First-principles data

non-crystalline In–Ga–Zn oxide with [In]:[Ga]:[Zn] = 3:2:1, O atom (bonded to 1 In, 1 Ga and 2 Zn; 3.59 Å from the defect) at an O vacancy holding two H (charge 0; as two H on metals; the missing O was bonded to 3 In and 1 Ga; nearest metals In at 2.1 Å, Ga at 2.2 Å, In at 2.4 Å, In at 2.4 Å and Ga at 3.7 Å) by r²SCAN (remark: such values missed their lab check; a learned potential made the glass; the sign means little, as η is near 1) → C_Q (e²qQ/h) of ¹⁷O 3.06 MHz, electric field gradient asymmetry parameter 0.96
non-crystalline In–Ga–Zn oxide with [In]:[Ga]:[Zn] = 4:1:1, O atom (bonded to 3 In; 2.85 Å from the defect) at an O vacancy holding two H (charge +2; as one H on metal and a hydroxyl; the missing O was bonded to 3 In; nearest metals In at 2.1 Å, In at 2.1 Å, In at 2.2 Å, In at 3.0 Å and In at 3.5 Å) by HSE06 on r2SCAN geometries (remark: such values missed their lab check; a learned potential made the glass; the structure isn't a minimum in HSE06; the sign means little, as η is near 1) → C_Q (e²qQ/h) of ¹⁷O 3.78 MHz
amorphous InGaZnO4 of low density (4.75 g/cm³), O atom (bonded to 2 In, 1 Ga and 1 Zn; 3.27 Å from the defect) at an O vacancy (charge 0; the missing O was bonded to 2 In and 1 Ga; nearest metals In at 1.5 Å, Ga at 1.7 Å, Zn at 2.5 Å, In at 2.7 Å and Ga at 3.0 Å) by LAK on r2SCAN geometries (remark: such values missed their lab check; a learned potential made the glass; includes a lasting rearrangement of the glass) → C_Q (e²qQ/h) of ¹⁷O 3.97 MHz
non-crystalline In–Ga–Zn oxide with [In]:[Ga]:[Zn] = 1:1:4, O atom (bonded to 1 In and 3 Zn; 3.79 Å from the defect) at an O vacancy with one H 2.9 Å away (charge -1; as H on metal; the missing O was bonded to 4 Zn; the metals nearest to the vacant site are Zn at 1.1 Å, Zn at 1.6 Å, Zn at 2.2 Å, Zn at 3.2 Å and Zn at 3.3 Å) by r²SCAN (remark: such values missed their lab check; a learned potential made the glass; metals trap two of the electrons, and in HSE06 such forms are almost never as stable as charge +1; includes a lasting rearrangement of the glass) → C_Q (e²qQ/h) of ¹⁷O -1.24 MHz, electric field gradient asymmetry parameter 0.52
amorphous Ga-Zn oxide (Ga:Zn = 1:5), O atom (bonded to 3 Zn; to 4 Zn without the defect; 1.69 Å from the defect) at interstitial H (charge +1; as a hydroxyl; nearest metals Zn at 2.5 Å, Zn at 2.6 Å, Zn at 2.6 Å, Zn at 2.7 Å and Zn at 2.7 Å) by HSE06 on r2SCAN geometries (remark: such values missed their lab check; a learned potential made the glass; includes a lasting rearrangement of the glass) → C_Q (e²qQ/h) of ¹⁷O -2.96 MHz
amorphous In-Zn oxide (In:Zn = 2:1), O atom (bonded to 4 In; 3.21 Å from the defect) at two interstitial H from a split H2 (charge 0; as one H on metal and a hydroxyl; the metals nearest to either H are Zn at 1.7 Å, In at 2.1 Å, In at 2.6 Å, In at 2.8 Å and In at 2.9 Å) by HSE06 on r2SCAN geometries (remark: such values missed their lab check; a learned potential made the glass; the sign means little, as η is near 1) → C_Q (e²qQ/h) of ¹⁷O -1.94 MHz
non-crystalline In–Ga–Zn oxide with [In]:[Ga]:[Zn] = 2:1:2, O atom (bonded to 1 In, 1 Ga and 1 Zn at 1.88 to 2.03 Å), defect-free, quenched sample 6 by LAK on r2SCAN geometries (remark: such values missed their lab check; a learned potential made the glass) → C_Q (e²qQ/h) of ¹⁷O 5.87 MHz
amorphous In-Ga-Zn oxide (In:Ga:Zn = 1:1:2), O atom (bonded to 2 Ga and 1 Zn; to 1 In, 2 Ga and 1 Zn without the defect; 3.02 Å from the defect) at interstitial H (charge -1; as a hydroxyl; nearest metals Ga at 2.3 Å, Zn at 2.5 Å, Ga at 2.5 Å, Ga at 2.8 Å and Zn at 3.0 Å) by LAK on r2SCAN geometries (remark: such values missed their lab check; a learned potential made the glass; metals trap two of the electrons, and in HSE06 such forms are almost never as stable as charge +1; includes a lasting rearrangement of the glass) → C_Q (e²qQ/h) of ¹⁷O 4.79 MHz
amorphous In-Ga-O with In:Ga = 2:1, O atom (bonded to 2 In and 1 Ga; 3.04 Å from the defect) at an O vacancy holding one H (charge -1; as H on metal; the missing O was bonded to 2 In and 2 Ga; nearest metals In at 1.9 Å, Ga at 1.9 Å, Ga at 2.1 Å, In at 2.6 Å and Ga at 3.5 Å) by r²SCAN (remark: such values missed their lab check; a learned potential made the glass; metals trap two of the electrons, and in HSE06 such forms are almost never as stable as charge +1) → C_Q (e²qQ/h) of ¹⁷O 4.91 MHz, electric field gradient asymmetry parameter 0.27
non-crystalline In–Ga–Zn oxide with [In]:[Ga]:[Zn] = 1:2:1, O atom (bonded to 2 In and 2 Zn; 3.95 Å from the defect) at an O vacancy (charge 0; the missing O was bonded to 1 In and 3 Ga; nearest metals Ga at 1.4 Å, In at 2.0 Å, Ga at 2.3 Å, Ga at 2.6 Å and Ga at 3.5 Å) by HSE06 on r2SCAN geometries (remark: such values missed their lab check; a learned potential made the glass) → C_Q (e²qQ/h) of ¹⁷O -2.11 MHz
non-crystalline In–Ga–Zn oxide with [In]:[Ga]:[Zn] = 4:2:3, O atom (bonded to 1 In and 2 Zn; to 2 In and 2 Zn without the defect; 2.51 Å from the defect) at an O vacancy with one H 2.7 Å away (charge -1; as H on metal; the missing O was bonded to 1 In, 1 Ga and 1 Zn; the metals nearest to the vacant site are Zn at 1.8 Å, In at 1.8 Å, In at 2.8 Å, In at 2.9 Å and Ga at 3.1 Å) by LAK on r2SCAN geometries (remark: such values missed their lab check; a learned potential made the glass; metals trap two of the electrons, and in HSE06 such forms are almost never as stable as charge +1) → C_Q (e²qQ/h) of ¹⁷O -3.04 MHz
amorphous In-Ga oxide (In:Ga = 1:5), O atom (bonded to 3 Ga; 2.36 Å from the defect) at an O vacancy (charge 0; the missing O was bonded to 4 Ga; nearest metals Ga at 1.5 Å, Ga at 2.0 Å, Ga at 2.3 Å, Ga at 2.4 Å and Ga at 3.3 Å) by HSE06 on r2SCAN geometries (remark: such values missed their lab check; a learned potential made the glass) → C_Q (e²qQ/h) of ¹⁷O 6.44 MHz
amorphous Ga-Zn-O with Ga:Zn = 5:1, O atom (bonded to 3 Ga at 1.81 to 1.88 Å) (the higher in coupling of 2 such), defect-free, quenched sample 5 by LAK on r2SCAN geometries (remark: such values missed their lab check; a learned potential made the glass) → C_Q (e²qQ/h) of ¹⁷O 4.65 MHz
amorphous Ga-Zn-O with Ga:Zn = 1:1, O atom (bonded to 2 Ga and 1 Zn at 1.82 to 1.96 Å) (the lower in coupling of 2 such), defect-free, quenched sample 4 by LAK on r2SCAN geometries (remark: such values missed their lab check; a learned potential made the glass) → C_Q (e²qQ/h) of ¹⁷O 5.32 MHz
non-crystalline In–Ga–Zn oxide with [In]:[Ga]:[Zn] = 2:3:1, O atom (bonded to 1 In, 2 Ga and 1 Zn; 2.55 Å from the defect) at interstitial H (charge -1; as H on metal; nearest metals In at 2.0 Å, In at 2.0 Å, Ga at 2.6 Å, Zn at 3.2 Å and In at 3.3 Å) by r²SCAN (remark: such values missed their lab check; a learned potential made the glass; usually not the lowest form at this charge) → C_Q (e²qQ/h) of ¹⁷O 3.45 MHz, electric field gradient asymmetry parameter 0.43
amorphous In-Zn-O with In:Zn = 1:3, O atom (bonded to 1 In and 3 Zn; 3.02 Å from the defect) at an O vacancy (charge 0; the missing O was bonded to 1 In and 3 Zn; nearest metals Zn at 1.6 Å, Zn at 1.8 Å, Zn at 1.8 Å, In at 2.6 Å and Zn at 3.1 Å) by LAK on r2SCAN geometries (remark: such values missed their lab check; a learned potential made the glass) → C_Q (e²qQ/h) of ¹⁷O 2.47 MHz